DFT results

Task: estimate the HSE06 hybrid DFT result for the (010) face of NiVGe (P2₁/m) (6.1 Å thick film).
Answer: density of states N(E) averaged over approximately EF ± 0.2 eV 0.484 states/eV per atom

Q: What does r2SCAN meta-GGA give for the (010) face of CdRb₂FCl₃ (Immm) (12.9 Å thick film)?
A: The specific surface energy is 0.24 J/m2.

Q: What does HSE06 hybrid DFT give for a (110) surface slab of In₂Cs₂As₂S (slab thickness of about 12 Å, indexed in the ordered cell, Cs atoms nearest the surface replaced with K)?
A: The CBM depth below vacuum is 2.45 eV.

Task: estimate the DFT (PBEsol) result for Pt₃RhNb (Cmcm).
Answer: min. optical phonon freq. at Γ (imag. as negative) 74.88 1/cm

Q: What does DFT (PBEsol) give for the (10-10) face of CsBr (P6₃/mmc) (12.9 Å thick film)?
A: The CBM depth below vacuum is 0.87 eV.

Q: What does LDA (VWN) give for CrPdAu2 (P4/mmm)?
A: The net magnetization is 1.03 μ_B/atom.

Q: What does r²SCAN+rVV10+SOC give for selenium at the tellurium position in Pd₅ScTe (P4/mmm) (on 1 of 4 sublattice sites)?
A: The density of states N(E) averaged over approximately EF ± 0.4 eV is 0.364 states/eV per atom.

Q: What does r2SCAN meta-GGA give for Zr₄C₂NO (R-3m)?
A: The a is 3.285 Å and the c is 32.39 Å.

Task: estimate the HSE06 hybrid DFT result for AgCs₃F₄ (Immm).
Answer: calculated largest energy gap near the Fermi level 4.070 eV and calculated occupied-unoccupied gap 4.070 eV

Q: What does r2SCAN meta-GGA give for the (10-10) face of CuCs₅As₂ (R-3m) (8.8 Å thick film)?
A: The specific surface energy is 0.27 J/m2.

Task: estimate the PET-MAD-S 1.6 (machine-learned potential) result for a neutral Ta vacancy (site 2 of 3) in Ta4NbV3C8 (Pmm2) (32-atom cell, from the pure elements).
Answer: E_f 4.49 eV

Q: What does r2SCAN meta-GGA give for sulfur at the phosphorus position (site 1 of 2) in HfY₅P₆ (C2/m) (on 1 of 18 sublattice sites) (remark: doubtful: the average over energy may be far from the value at the Fermi level itself, and can even change the other way)?
A: The density of states N(E) averaged over approximately EF ± 0.4 eV is 0.195 states/eV per atom.

Q: What does r2SCAN meta-GGA give for a (101) film of Ta3WMn2 (about 12 Å thick ({310} on the underlying cubic axes), with Fe for the outermost Mn) (remark: doubtful)?
A: The work function Φ is 4.21 eV.

Q: What does r2SCAN meta-GGA give for tellurium at the antimony position (site 3 of 7) in Al₃Ga₂In₂Sb₇ (P1) (on 1 of 14 sublattice sites) (remark: doubtful)?
A: The substitution energy is 0.37 eV.

Task: estimate the r²SCAN+rVV10 result for neutral interstitial tantalum in Mo₂Ta₂Se₅Te₃ (P3m1) (36-atom host supercell).
Answer: maximum host-atom displacement 2.089 Å

Q: What does HISS give for the (0001) face of Pd₂TeSe₆ (P-31m) (9.7 Å thick film) (remark: doubtful: it includes the strain energy of another functional's geometry)?
A: The specific surface energy is 0.03 J/m2.